First-principles data

CH2C(CH2)OH on the (111) surface of iridium | rev-vdW-DF2 | q_Bader(ads) 0.06 e | adsorbate-induced work function change, one adsorbate per 1.03 nm² -0.93 eV | maximum harmonic vibrational wavenumber of the adsorbate 3480 cm^-1
CH3CHCH* dissociation to CH3CCH* + H* on the Al3Sc(111) surface exposing both Al and Sc | optB88-vdW//rev-vdW-DF2 (remark: the same calculation in rev-vdW-DF2 missed its lab check) | activation barrier relative to the adsorbed reactant 0.46 eV